Calculations on Pt5CoSi2Ge (Pm) (+1% biaxial strain in the (001) plane) with MACE-MPA-0 (machine-learned potential) yield a strain energy of 1.935 meV atom⁻¹ and an average of the two in-plane principal stresses (tension taken as positive) of 2.099 GPa. Calculations on NiRu3Si4 (Pm, No. 6) (under biaxial strain of -3.6% in the (100) plane, other dimensions fixed) with PET-OMat-S (machine-learned potential) yield a strain energy of 53.02 meV atom⁻¹ and an average of the two in-plane principal stresses (tension taken as positive) of -19.46 GPa. Calculations on Mg2ZnO3 (P-3m1) (+1% biaxial strain in the (0001) plane) with PBEsol yield a strain energy of 1.491 meV atom⁻¹ and an average of the two in-plane principal stresses (tension taken as positive) of 2.288 GPa. With PBEsol, we obtain for CdHgTe2 (P3m1) (-1% uniaxial strain along [11-20]) a strain energy of 0.397 meV atom⁻¹ and a uniaxial stress σ (positive in tension) of -0.365 GPa. With PET-MAD-S 1.6 (machine-learned potential), we obtain for WC-type NbN (P-6m2) (-1% uniaxial strain along [0001]) a strain energy of 1.985 meV atom⁻¹ and a uniaxial stress σ (positive in tension) of -5.800 GPa. With PET-OMat-S (machine-learned potential), we obtain for a freestanding sheet of GeSb2SeTe3 (in-plane ε_xx = ε_yy = +1.2%) a strain energy of 1.514 meV atom⁻¹ and an average in-plane stress (tensile positive) of 0.903 N/m. Calculations on Chevrel-phase Mo6PbS8 (under biaxial strain of +3% in the (0001) plane, other dimensions fixed) with SevenNet-0 (machine-learned potential) yield a strain energy of 9.973 meV atom⁻¹ and an average of the two in-plane principal stresses (tension taken as positive) of 2.458 GPa. Calculations on AlGaN2 (P3m1, No. 156) (+1.5% uniaxial deformation along [1-100]) with PBEsol yield a strain energy of 2.267 meV atom⁻¹ and a uniaxial stress σ (positive in tension) of 4.558 GPa. With r2SCAN, we obtain for RuCo2NiSi8 (Pmmm) (+1.5% biaxial strain in the (001) plane) (remark: doubtful) a strain energy of 4.517 meV atom⁻¹. With PBE+D3(BJ), we obtain for Hf2S5Se3Sn2 (Cm, No. 8) (+1.5% shear, axes [010] and [100]) a strain energy of 0.529 meV atom⁻¹ and a tangential stress of 0.493 GPa. Calculations on MnFeNi6 (P4/mmm) (-3% biaxial strain in the (001) plane, other dimensions held) with PET-OMat-S (machine-learned potential) yield a strain energy of 24.82 meV atom⁻¹ and an average of the two in-plane principal stresses (tension taken as positive) of -12.93 GPa. Calculations on As4Ga5P (I-4, No. 82) ((001)-plane biaxial strain: -0.75%) with GFN1-xTB (tight binding) yield a strain energy of 0.750 meV atom⁻¹ and an average of the two in-plane principal stresses (tension taken as positive) of -0.681 GPa.